Computed values

1. Zr₂NbIn [P4/mmm]: PBEsol with the coupling to phonons Sommerfeld coefficient γ 14.73 mJ/(mol K²)
2. LuTe₃ [Cmcm]: PBEsol with the coupling to phonons Sommerfeld coefficient γ 2.64 mJ/(mol K²)